Simulation summary

Within MACE-MPA-0+D3(BJ) (machine-learned potential), GaSc3Zn2O8 (R-3m) is found to have an isotropic aggregate VS of 3.905 km/s and a Debye temperature derived from elastic moduli of 573.4 K.
Within r2SCAN, the (010) TaSrNO2 surface (Pmc21) (11.5 Å thick layer) is found to have an electron affinity of 3.42 eV.